Simulation summary

1. Ru (Fm3̄m, #225), Al_Ru at the (111) intrinsic stacking fault: r²SCAN (VASP) (remark: this method missed its lab check; the reference site may not be converged) change in fault energy per 1% of sites, estimated for a dilute random solid solution 13.4 mJ/m²
2. Ir (Fm-3m), Pb on Ir's site at the intrinsic stacking fault on (111): r²SCAN (remark: this method missed its lab check) change in fault energy per 1% of sites, estimated for a dilute random solid solution -18.5 mJ/m²